DFT results

pair of neutral Li and Ni atoms in vacuum, lowest potential curve found, separated-atom asymptote set to zero by scalar-relativistic LDA (remark: not checked against measurements) => E_int at R = 0.3 Å 711.8 eV, E_int at R = 0.35 Å 478.7 eV, E_int at R = 0.4 Å 334.7 eV, E_int at R = 0.45 Å 241.7 eV, E_int at R = 0.5 Å 178.6 eV, E_int at R = 0.6 Å 100.6 eV
pair of neutral Mn and Ba atoms in vacuum, lowest potential curve found, separated-atom asymptote set to zero by scalar-relativistic LDA (remark: not checked against measurements) => E_int at R = 1.3 Å 36.08 eV, E_int at R = 1.4 Å 22.08 eV, E_int at R = 1.5 Å 13.15 eV, E_int at R = 1.6 Å 7.505 eV, E_int at R = 1.8 Å 1.782 eV, E_int at R = 2 Å -0.383 eV
an isolated pair of neutral Fe and Ba atoms, lowest electronic state found, relative to the separate atoms by scalar-relativistic MP2 (remark: not checked against measurements; less sure, as one determinant describes the pair poorly) => E_int at R = 2 Å 2.336 eV, E_int at R = 2.2 Å -0.290 eV
pair of neutral K and Zn atoms in vacuum, lowest potential curve found, separated-atom asymptote set to zero by scalar-relativistic MP2 (remark: not checked against measurements) => E_int at R = 0.5 Å 1091.9 eV, E_int at R = 0.6 Å 580.5 eV, E_int at R = 0.7 Å 328.8 eV, E_int at R = 0.8 Å 200.7 eV, E_int at R = 0.9 Å 129.5 eV, E_int at R = 1 Å 86.08 eV
pair of neutral H and V atoms in vacuum, lowest potential curve found, separated-atom asymptote set to zero by scalar-relativistic Hartree-Fock (remark: not checked against measurements) => E_int at R = 0.05 Å 4682.6 eV, E_int at R = 0.07 Å 2982.6 eV, E_int at R = 0.1 Å 1777.2 eV, E_int at R = 0.125 Å 1259.7 eV, E_int at R = 0.15 Å 941.3 eV, E_int at R = 0.2 Å 580.3 eV
an isolated pair of neutral Na atoms, lowest electronic state found, relative to the separate atoms by scalar-relativistic CCSD(T) (remark: not checked against measurements) => E_int at R = 0.8 Å 92.46 eV, E_int at R = 0.9 Å 56.11 eV, E_int at R = 1 Å 34.10 eV, E_int at R = 1.1 Å 21.02 eV, E_int at R = 1.2 Å 13.22 eV, E_int at R = 1.3 Å 8.511 eV
pair of neutral Co and Bi atoms in vacuum, lowest potential curve found, separated-atom asymptote set to zero by scalar-relativistic Hartree-Fock (remark: not checked against measurements; lacks spin-orbit coupling, which matters here) => E_int at R = 1 Å 203.1 eV, E_int at R = 1.1 Å 133.0 eV, E_int at R = 1.2 Å 87.66 eV, E_int at R = 1.3 Å 58.73 eV, E_int at R = 1.4 Å 39.36 eV, E_int at R = 1.5 Å 26.73 eV
pair of neutral Mg and Cu atoms in vacuum, lowest potential curve found, separated-atom asymptote set to zero by scalar-relativistic Hartree-Fock (remark: not checked against measurements) => E_int at R = 0.45 Å 939.7 eV, E_int at R = 0.5 Å 690.0 eV, E_int at R = 0.6 Å 395.9 eV, E_int at R = 0.7 Å 241.5 eV, E_int at R = 0.8 Å 147.5 eV, E_int at R = 0.9 Å 88.99 eV
pair of neutral K and I atoms in vacuum, lowest potential curve found, separated-atom asymptote set to zero by scalar-relativistic Hartree-Fock (remark: not checked against measurements) => E_int at R = 2 Å 6.158 eV, E_int at R = 2.2 Å 1.919 eV, E_int at R = 2.4 Å -0.473 eV, E_int at R = 2.6 Å -1.748 eV
an isolated pair of neutral Tc and Bi atoms, lowest electronic state found, relative to the separate atoms by scalar-relativistic Hartree-Fock (remark: not checked against measurements; lacks spin-orbit coupling, which matters here) => E_int at R = 2 Å 6.545 eV, E_int at R = 2.2 Å 2.743 eV, E_int at R = 2.4 Å 1.036 eV
pair of neutral P and Zn atoms in vacuum, lowest potential curve found, separated-atom asymptote set to zero by scalar-relativistic MP2 (remark: not checked against measurements) => E_int at R = 0.5 Å 877.6 eV, E_int at R = 0.6 Å 505.4 eV, E_int at R = 0.7 Å 284.0 eV, E_int at R = 0.8 Å 164.2 eV, E_int at R = 0.9 Å 99.59 eV, E_int at R = 1 Å 63.26 eV
an isolated pair of neutral Kr and Bi atoms, lowest electronic state found, relative to the separate atoms by scalar-relativistic LDA (remark: not checked against measurements) => E_int at R = 0.35 Å 10171.0 eV, E_int at R = 0.4 Å 7025.9 eV, E_int at R = 0.45 Å 4945.9 eV, E_int at R = 0.5 Å 3533.6 eV, E_int at R = 0.6 Å 1932.4 eV, E_int at R = 0.7 Å 1138.9 eV